optB88-vdW//r²SCAN+rVV10 predicts that the reaction O-[C3H9Si]* + MoOCl4 → O-MoOCl3* + [C3H9Si]Cl at a full inhibitor layer of (dimethylamino)trimethylsilane (bound by SiMe3(NMe2) + H* → SiC3H9* + C2H7N; 2.8 per nm²), less one molecule per cell, on amorphous SiO2 with 4.1 OH/nm² (slab cell with a surface area of 1.45 nm²) (remark: not checked against measurements; from a constrained structure, not a true saddle; one patch of a glass that a learned potential made; the slab has a lower form) has a saddle-point energy relative to the isolated reactants of 1.19 eV and an Ea from the adsorbed state of 2.00 eV.